Calculated properties

| Formula | Symmetry | Case | Functional | Remark | Result |
|---|---|---|---|---|---|
| uranium iron silicide (UFeSi) | Pnma | (101) surface plane, U-terminated, with USi beneath | DFT (r2SCAN) | - | surface formation energy 1.40 J/m² |
| In2Se5 | C2/m | (11-2) surface, ending in Se over In, from the bulk band edges | hybrid DFT (HSE06) | - | CBM depth below vacuum 4.27 eV |
| NiMo<sub>0.25</sub>W<sub>0.75</sub>O<sub>4</sub> | P2/c | statistically disordered mixed crystal | r²SCAN+U | - | enthalpy of mixing -0.1 meV atom⁻¹; symmetric Margules parameter W -0.004 eV per shared site; net magnetic spin moment μ<sub>spin</sub> 0.00 μB per atom; crystal density 7.37 g cm⁻³; relative volume of mixing ΔV<sub>mix</sub>/V<sub>Vegard</sub> -0.1 % |
| Ca3Cu2O5 | Immm | (110) surface, ending in half a plane of O over Ca3Cu2O3 | DFT (r2SCAN) | - | occupied surface-state energy relative to the VBM 0.25 eV; offset of the empty surface band minimum below the bulk CBM 0.40 eV; isotropic part of the surface stress tensor (positive for tension) 0.9 N/m |
| bismuth indium sulfide (Bi<sub>2</sub>In<sub>4</sub>S<sub>9</sub>) | P-3c1 | sulfur self-interstitial, in the growth that favours it most | r²SCAN with HSE06 band edges | further charges may be stable | E<sub>form</sub> at the VBM (q = -2) 4.31 eV |
| platinum disulfide | R-3m | sulfur self-interstitial, in the growth that favours it most | r²SCAN+rVV10 with HSE06 band edges | further charges may be stable | E<sub>form</sub> at the VBM (q = 0) 0.71 eV; E<sub>form</sub> at the VBM (q = -1) 3.12 eV; E<sub>form</sub> at the VBM (q = -2) 5.39 eV |
| Hf4CoP | P4/mcc | (101) surface, ending in 2 Hf over CoP | DFT (r2SCAN) | - | change in distance of the outermost Hf atoms from the slab midplane on relaxation -0.14 angstrom |
| baddeleyite (zirconia) | - | zirconium monovacancy, in the growth that favours it most | r²SCAN with HSE06 band edges | further charges may be stable | defect formation energy E^f for a mid-gap Fermi level 3.45 eV |
| Ba<sub>2</sub>Al intermetallic | I4/mmm | - | r²SCAN+rVV10 | - | net spin moment 0.00 μB per atom |
| Gd2Sn0.5Ru1.5O7 | Fd-3m | random alloy | DFT (r2SCAN) | - | average Sn–O bond length 2.06 angstrom; average Ru–O bond length 2.01 angstrom |
| CuGeLa<sub>3</sub>S<sub>7</sub> | P6<sub>3</sub> | lanthanum monovacancy | r²SCAN with HSE06 band edges | further charges may be stable | (2-/+) defect level above the top of the valence band 0.69 eV; (2-/+) defect level below the bottom of the conduction band 2.02 eV; (3-/2-) defect level above the top of the valence band 1.38 eV; (3-/2-) defect level below the bottom of the conduction band 1.33 eV |
| 4H-tin disulfide | P6<sub>3</sub>mc | hydrogen at an interstitial site | hybrid DFT (HSE06) | further charges may be stable | (0/+) defect level above the top of the valence band 2.11 eV; (0/+) defect level below the bottom of the conduction band 0.04 eV |